Fe₃B [Cmcm] was studied in PET-OMat-S (machine-learned potential), where its cell volume per atom equals 9.7 Å³/atom.